Calculated properties

With GW (G0W0@PBE), we obtain for B2 IrAl (-0.75% biaxial strain in the (111) plane) (remark: doubtful) an avg. Fermi velocity vF of 4.148 10⁵ m/s.
Calculations on TiSeS4 (P2/m) (-3.6% biaxial strain in the (100) plane, other dimensions held) with HSE06+D3 yield a calculated energy gap of 0.98 eV.
Calculations on BaLi2SiS3Se (P1) with HSE06 yield a calculated energy gap of 3.46 eV.
With MACE-MPA-0 (machine-learned potential), we obtain for V3FeN (Cmcm) an average volume per atom of 10.9 Å3/atom.